DFT results

formula; symmetry; system; theory; remark; result
In2O3; Ia-3; bixbyite-type structure, in tension along [110], other stresses relaxed; r²SCAN; -; "ε_trans (⊥ load, ⊥ [001]) at ε_axial = +15% -3.9 %; ε_trans (⊥ load, ⊥ [001]) at ε_axial = +16.2% -4.2 %; ε_trans (⊥ load, ⊥ [001]) at ε_axial = +17.5% -4.5 %"
Sn; I41/amd; white-tin-type structure, in tension along [001], other stresses relaxed; r²SCAN; past the first instability in r2SCAN; "ε_trans (⊥ load, ⊥ [100]) at ε_axial = +5% -1.2 %; ε_trans (⊥ load, ⊥ [100]) at ε_axial = +7.5% -1.9 %; ε_trans (⊥ load, ⊥ [100]) at ε_axial = +10% -2.4 %; ε_trans (⊥ load, ⊥ [100]) at ε_axial = +12.5% -2.9 %; ε_trans (⊥ load, ⊥ [100]) at ε_axial = +15% -3.5 %; ε_trans (⊥ load, ⊥ [100]) at ε_axial = +17.5% -4.0 %"
zirconia; P2_1/c, No. 14; monoclinic baddeleyite phase, a < b < c, β = 99°, [100] tension, all other stress components relaxed; r²SCAN; -; "ε_trans (⊥ load, ⊥ [010]) at ε_axial = +11.2% -2.6 %; ε_trans (⊥ load, ⊥ [010]) at ε_axial = +11.9% -2.8 %; ε_trans (⊥ load, ⊥ [010]) at ε_axial = +12.2% -2.8 %"
ruthenium monosilicide; Pm-3m, No. 221; [100] tensile test at a constant confining pressure of 4 GPa, other stresses relaxed, stress and strain measured from the hydrostatically compressed state; r²SCAN; -; "ε_trans (⊥ load, ⊥ [010]) at ε_axial = +1% -0.2 %; ε_trans (⊥ load, ⊥ [010]) at ε_axial = +2.5% -0.5 %; ε_trans (⊥ load, ⊥ [010]) at ε_axial = +5% -1.0 %; ε_trans (⊥ load, ⊥ [010]) at ε_axial = +7.5% -1.6 %"
Ge3N4; P63/m; β-Si3N4-type structure, in tension along [0001], other stresses relaxed; r²SCAN; -; "ε_trans along [2-1-10] at ε_axial = +15% -3.2 %; ε_trans along [2-1-10] at ε_axial = +17.5% -3.8 %; ε_trans along [2-1-10] at ε_axial = +20% -4.7 %; ε_trans along [2-1-10] at ε_axial = +22.5% -5.6 %; ε_trans along [2-1-10] at ε_axial = +25% -6.6 %"
titanium nitride; Fm-3m, No. 225; ordered substitutional alloy with Cl occupying 1/8 of the N sites, neutral Ti8N7Cl cell of symmetry Fm-3m, in tension along [100], other stresses relaxed; r²SCAN; -; "ε_trans (⊥ load, ⊥ [010]) at ε_axial = +1% -0.2 %; ε_trans (⊥ load, ⊥ [010]) at ε_axial = +2.5% -0.4 %; ε_trans (⊥ load, ⊥ [010]) at ε_axial = +5% -0.8 %; ε_trans (⊥ load, ⊥ [010]) at ε_axial = +7.5% -1.2 %; ε_trans (⊥ load, ⊥ [010]) at ε_axial = +10% -1.6 %; ε_trans (⊥ load, ⊥ [010]) at ε_axial = +12.5% -1.9 %"
W; Im-3m; ordered alloy with Ca on 1 of 16 W sites, neutral W15Ca cell of symmetry Pm-3m, in tension along [100], other stresses relaxed; r²SCAN; -; "ε_trans (⊥ load, ⊥ [010]) at ε_axial = +1% -0.3 %; ε_trans (⊥ load, ⊥ [010]) at ε_axial = +2.5% -0.7 %; ε_trans (⊥ load, ⊥ [010]) at ε_axial = +5% -1.4 %; ε_trans (⊥ load, ⊥ [010]) at ε_axial = +7.5% -2.0 %; ε_trans (⊥ load, ⊥ [010]) at ε_axial = +10% -2.7 %; ε_trans (⊥ load, ⊥ [010]) at ε_axial = +12.5% -3.5 %"
V; Im-3m; in tension along [111], other stresses relaxed; r²SCAN; -; "ε_trans along [1-10] at ε_axial = +7.5% -3.2 %; ε_trans along [1-10] at ε_axial = +10% -4.2 %; ε_trans along [1-10] at ε_axial = +12.5% -4.9 %; ε_trans along [1-10] at ε_axial = +15% -5.5 %; ε_trans along [1-10] at ε_axial = +17.5% -6.0 %; ε_trans along [1-10] at ε_axial = +20% -6.4 %"
intermetallic CuBe; Pm-3m, No. 221; stretched along [111], otherwise unconstrained; r²SCAN; -; "ε_trans along [1-10] at ε_axial = +1% -0.2 %; ε_trans along [1-10] at ε_axial = +2.5% -0.4 %; ε_trans along [1-10] at ε_axial = +5% -0.8 %; ε_trans along [1-10] at ε_axial = +7.5% -1.2 %; ε_trans along [1-10] at ε_axial = +10% -1.7 %"
cobalt; Fm-3m, No. 225; stretched along [100], otherwise unconstrained; GGA-PBEsol; past the first instability in PBEsol; "ε_trans (⊥ load, ⊥ [010]) at ε_axial = +30% -5.8 %; ε_trans (⊥ load, ⊥ [010]) at ε_axial = +32.5% -6.1 %; ε_trans (⊥ load, ⊥ [010]) at ε_axial = +35% -6.4 %; ε_trans (⊥ load, ⊥ [010]) at ε_axial = +37.5% -6.6 %; ε_trans (⊥ load, ⊥ [010]) at ε_axial = +40% -6.7 %; ε_trans (⊥ load, ⊥ [010]) at ε_axial = +42.5% -6.9 %"
aluminum arsenide; F-43m, No. 216; compressive loading in the [111] direction, uniaxial stress state; r²SCAN; past the first instability in r2SCAN; "[1-10] lateral strain at a longitudinal compressive strain of 20% 5.2 %; [1-10] lateral strain at a longitudinal compressive strain of 22% 5.8 %; [1-10] lateral strain at a longitudinal compressive strain of 23.1% 6.2 %; [1-10] lateral strain at a longitudinal compressive strain of 24% 6.5 %; [1-10] lateral strain at a longitudinal compressive strain of 25% 7.0 %; [1-10] lateral strain at a longitudinal compressive strain of 26% 7.4 %"
intermetallic Ni3Sn4; C2/m, No. 12; Ni3Sn4-type structure, b < c < a setting, β = 105°, uniaxial tension along [100], all other stress components relaxed; r²SCAN; -; "ε_trans (⊥ load, ⊥ [010]) at ε_axial = +13.1% -0.2 %; ε_trans (⊥ load, ⊥ [010]) at ε_axial = +13.8% 0.2 %; ε_trans (⊥ load, ⊥ [010]) at ε_axial = +14.1% 0.9 %; ε_trans (⊥ load, ⊥ [010]) at ε_axial = +14.4% 4.3 %; ε_trans (⊥ load, ⊥ [010]) at ε_axial = +15% 5.2 %"